{"compound": "zinc-blende ZnS", "space_group": "F-43m, #216", "system": "nitrogen diffusing interstitially, path: the lowest for long-range travel, charge -1", "method": "r2SCAN meta-GGA", "remark": "a rival form or path lies close; not checked against measurements", "energy barrier to migration with the cell volume changed hydrostatically by -1.5% [eV]": 1.504, "energy barrier to migration with the cell volume changed hydrostatically by +1.5% [eV]": 1.490, "migration energy at -2% biaxial strain in the (001) plane for the most favorable orientation [eV]": 1.586, "migration energy at +2% biaxial strain in the (001) plane for the most favorable orientation [eV]": 1.426, "Em under [110] uniaxial stress at -1% strain (most favourable orientation) [eV]": 1.510, "Em under [110] uniaxial stress at +1% strain (most favourable orientation) [eV]": 1.473}